Calculated properties

Ru4Al3Si [P4/mmm] by r2SCAN -> average Bader volume per Ru atom 19.9 Å3, average Bader volume per Al atom 4.9 Å3, average Bader volume per Si atom 9.7 Å3
Ag3US4 [P2/c] by r2SCAN -> average Bader volume per Ag atom 18.2 Å3, average Bader volume per U atom 18.4 Å3, average Bader volume per S atom 22.5 Å3
Pd14CuGe (palladium copper germanide) [Amm2] by r2SCAN -> average Bader volume per Pd atom 15.1 Å3, average Bader volume per Cu atom 11.1 Å3, average Bader volume per Ge atom 13.1 Å3
BiCrS2 [R-3m] by r2SCAN -> average Bader volume per Bi atom 31.0 Å3, average Bader volume per Cr atom 9.5 Å3, average Bader volume per S atom 23.6 Å3
intermetallic Mg3In2Sn2 [C2/m] by r2SCAN -> average Bader volume per Mg atom 8.0 Å3, average Bader volume per In atom 33.7 Å3, average Bader volume per Sn atom 43.8 Å3
intermetallic Ti5MoAl2 [I4/mmm] by r2SCAN -> average Bader volume per Ti atom 12.8 Å3, average Bader volume per Mo atom 26.1 Å3, average Bader volume per Al atom 20.6 Å3
intermetallic TaIrZn2 [Pmmn] by r2SCAN -> average Bader volume per Ta atom 14.0 Å3, average Bader volume per Ir atom 21.5 Å3, average Bader volume per Zn atom 12.8 Å3
Na2ZrOsO6 (sodium zirconium osmium oxide) [Fm-3m] by r2SCAN -> average Bader volume per Na atom 9.0 Å3, average Bader volume per Zr atom 9.9 Å3, average Bader volume per Os atom 9.7 Å3, average Bader volume per O atom 14.4 Å3
Ca5Sb2Te2 [Cmce] by r2SCAN+rVV10 -> average Bader volume per Ca atom 15.4 Å3, average Bader volume per Sb atom 48.0 Å3, average Bader volume per Te atom 53.2 Å3
SrCrMnP2 [I-4m2] by r2SCAN -> average Bader volume per Sr atom 19.0 Å3, average Bader volume per Cr atom 12.5 Å3, average Bader volume per Mn atom 12.7 Å3, average Bader volume per P atom 26.1 Å3
CoPtGe [P21/m] by r2SCAN -> average Bader volume per Co atom 10.6 Å3, average Bader volume per Pt atom 18.3 Å3, average Bader volume per Ge atom 12.6 Å3
Fe3Co [Cmcm] by r2SCAN -> average Bader volume per Fe atom 11.3 Å3, average Bader volume per Co atom 11.9 Å3
gadolinium tungstate [Pbcn] by r2SCAN -> average Bader volume per Gd atom 15.2 Å3, average Bader volume per W atom 12.1 Å3, average Bader volume per O atom 19.9 Å3
Ga7Te10 [R32] by r2SCAN+rVV10 -> average Bader volume per Ga atom 17.7 Å3, average Bader volume per Te atom 41.0 Å3
intermetallic La2ScIn3 [P4/mmm] by r2SCAN -> average Bader volume per La atom 26.1 Å3, average Bader volume per Sc atom 13.9 Å3, average Bader volume per In atom 33.8 Å3
CsTl2Cu2F7 (cesium thallium copper fluoride) [I4/mmm] by r2SCAN+U -> average Bader volume per Cs atom 26.9 Å3, average Bader volume per Tl atom 28.9 Å3, average Bader volume per Cu atom 8.9 Å3, average Bader volume per F atom 13.1 Å3
ruthenium monophosphide [Pnma] by r2SCAN -> average Bader volume per Ru atom 13.8 Å3, average Bader volume per P atom 13.2 Å3
Li5H4F [R-3m] by r2SCAN -> average Bader volume per Li atom 3.3 Å3, average Bader volume per H atom 12.6 Å3, average Bader volume per F atom 13.8 Å3
CaEu2NbO6 [P21/c] by r2SCAN -> average Bader volume per Ca atom 11.1 Å3, average Bader volume per Eu atom 16.5 Å3, average Bader volume per Nb atom 8.8 Å3, average Bader volume per O atom 13.9 Å3
intermetallic Ti5CuIn4 [P4/mmm] by r2SCAN -> average Bader volume per Ti atom 13.3 Å3, average Bader volume per Cu atom 18.4 Å3, average Bader volume per In atom 24.0 Å3
Cs2Pd3Se4 [Fmmm] by r2SCAN+rVV10 -> average Bader volume per Cs atom 36.4 Å3, average Bader volume per Pd atom 20.2 Å3, average Bader volume per Se atom 30.1 Å3
SrP2TeO8 [P2_1/c] by r2SCAN -> average Bader volume per Sr atom 16.5 Å3, average Bader volume per P atom 2.8 Å3, average Bader volume per Te atom 15.8 Å3, average Bader volume per O atom 15.1 Å3
HfCoRhAl [F-43m] by r2SCAN -> average Bader volume per Hf atom 12.4 Å3, average Bader volume per Co atom 15.7 Å3, average Bader volume per Rh atom 22.7 Å3, average Bader volume per Al atom 7.9 Å3
V5Ni4Pt [P4/mmm] by r2SCAN -> average Bader volume per V atom 10.2 Å3, average Bader volume per Ni atom 13.7 Å3, average Bader volume per Pt atom 17.2 Å3